compound, case, functional, Cu-O(carboxy) bond length [Å], shortest bond distance between copper and an aqua ligand [Å], longest Cu–O(H2O) bond [Å]
neutral complex [Cu(C₈H₄O₄)(H₂O)₅] in water, "octahedral, doublet, ligand bound by 1 carboxyl O; ligand, in any protonation state: phthalate", B3LYP-D4/C-PCM with no outer waters, 1.944, 2.038, 2.358